LAK on r²SCAN geometries gives AlAs (F-43m) with 6.25% of the Al atoms replaced by Si (1.4×10²¹ cm⁻³) (periodic neutral impurities, r2SCAN lattice of the undoped host, spin-orbit coupling neglected) (remark: not checked against measurements; the Fermi level is uncertain) a Fermi level above the conduction band edge of 0.353 eV.

LAK on r²SCAN geometries predicts that AlAs (F-43m) with S on 3.12% of the As sites (6.8×10²⁰ cm⁻³) (periodic array of neutral dopants, at the undoped r2SCAN lattice, no spin-orbit coupling) (remark: not checked against measurements) has a Fermi level above the conduction band edge (undoped host with as many electrons in jellium) of 0.300 eV.

r²SCAN predicts that InAlP$_{2}$ (P-4m2) with 6.25% of the P sites occupied by S (1.4×10²¹ cm⁻³) (ordered-alloy model without spin-orbit coupling, periodic arrangement of neutral dopant atoms, undoped bulk r2SCAN cell dimensions) (remark: not checked against measurements; the sampled k-points may miss some valleys) has a Fermi level above the conduction band edge (undoped host with as many electrons in jellium) of 0.383 eV.

r²SCAN gives Zn2SnO4 (P4122) with Hf on 6.25% of the Zn sites (1.5×10²¹ cm⁻³) (periodic array of neutral dopants, site beside 6 O, at the undoped r2SCAN lattice, site symmetry 2, no spin-orbit coupling) (remark: not checked against measurements; another form is close in energy, and other methods may prefer it) a Fermi level above the conduction band edge (undoped host with as many electrons in jellium) of 1.934 eV.

LAK on r²SCAN geometries gives Sn-doped GaSb (F-43m, 2.7×10²⁰ cm⁻³, 1.56% of Ga sites substituted) (periodically repeated neutral impurity, at the pure host's r2SCAN+rVV10 lattice constants, SOC not included) (remark: not checked against measurements; the sampled k-points may miss some valleys) a Fermi level above the conduction band edge (undoped host with as many electrons in jellium) of 0.348 eV.

TASK on r²SCAN geometries gives iodine-doped c-ZnS (F-43m) (I on 6.25% of S sites, 1.6×10²¹ I atoms per cm³) (periodic neutral impurities, r2SCAN lattice of the undoped host, spin-orbit coupling neglected) (remark: not checked against measurements; the sampled k-points may miss some valleys) a Fermi level above the conduction band edge (undoped host with as many electrons in jellium) of 0.990 eV.

r²SCAN predicts that Zn$_{2}$SnO$_{4}$ (P$_{4122}$) with Ti/(Ti+Zn) = 3.12% (7.7×10²⁰ cm⁻³) (periodic supercell, dopant charge state q = 0, site next to 6 O, undoped r2SCAN cell parameters, SOC not included) (remark: not checked against measurements) has a Fermi level above the conduction band edge of 0.960 eV.

TASK on r²SCAN geometries predicts that cubic BN (F-43m) with Se on 1.56% of the N sites (1.3×10²¹ cm⁻³) (periodic array of neutral dopants, at the undoped r2SCAN lattice, no spin-orbit coupling) (remark: not checked against measurements) has a Fermi level above the conduction band edge (undoped host with as many electrons in rigid bands) of 0.508 eV and a density of states at the Fermi level (undoped host with as many electrons in rigid bands) of 4.1e+21 per eV per cm³.

r²SCAN predicts that MgZnO$_{2}$ (Pmc21) with 6.25% of the Mg sites occupied by Zr (1.3×10²¹ cm⁻³) (ordered-alloy model without spin-orbit coupling, periodic arrangement of neutral dopant atoms, undoped bulk r2SCAN cell dimensions) (remark: not checked against measurements) has a Fermi level above the conduction band edge (undoped host with as many electrons in jellium) of 1.576 eV.

r²SCAN predicts that O-doped 3C-SiC (F-43m) with 3.12% of the C sites substituted (1.5×10²¹ cm⁻³) (regular array of uncharged dopant atoms, r2SCAN-optimized cell of the undoped host, site point group 3m, spin-orbit effects omitted) (remark: not checked against measurements; another form is close in energy, and other methods may prefer it) has a Fermi level above the conduction band edge (undoped host with as many electrons in jellium) of 0.963 eV.

TASK on r²SCAN geometries predicts that Zn$_{2}$SnO$_{4}$ (P$_{4122}$) with Ge/(Ge+Zn) = 3.12% (7.7×10²⁰ cm⁻³) (neutral impurity under periodic boundary conditions, site surrounded by 6 O, site-symmetry group 2, cell held at the undoped r2SCAN lattice, without spin-orbit coupling) (remark: not checked against measurements; another form is close in energy, and other methods may prefer it) has a Fermi level above the conduction band edge (undoped host with as many electrons in rigid bands) of 1.286 eV and a density of states at the Fermi level (undoped host with as many electrons in rigid bands) of 2.3e+21 per eV per cm³.

HSE06 on r²SCAN geometries gives Zn$_{2}$SnO$_{4}$ (P$_{4122}$) doped with 1.5×10^21 cm^-3 Sb on Sn sites (12.5% substitution) (periodic neutral impurities, r2SCAN lattice of the undoped host, spin-orbit coupling neglected) (remark: not checked against measurements) a Fermi level above the conduction band edge (undoped host with as many electrons in rigid bands) of 1.385 eV and a density of states at the Fermi level (undoped host with as many electrons in rigid bands) of 2.2e+21 per eV per cm³.